MgCd2ZnO4 in P3m1 / HSE06 / computed band gap E_g: 1.50 eV
monoclinic In₃PAsSb in No. 8, under biaxial strain of -3.6% in the (001) plane / r2SCAN / mean atomic volume: 28.4 Å3/atom